First-principles data

PBEsol run on W diffusion along the coincidence interface between Rh (111) and the Ta-terminated (0001) face of WC-type TaN, matched at 16:13 surface cells, rotated by 13.9°, TaN strained by 1.5% and 1.5% (remark: the same calculation in r2SCAN missed its lab check; an idealized interface) finished: energy penalty for substitutional occupancy by W relative to its most stable state there = 0.00 eV
RPBE run on W diffusion along the (10-11)[1-210] symmetric tilt grain boundary in hcp Ru (remark: the same calculation in r2SCAN missed its lab check) finished: energy penalty for substitutional occupancy by W relative to its most stable state there = 0.00 eV, energy of the W_Ru–v_Ru pair above the most favourable W configuration there = 1.90 eV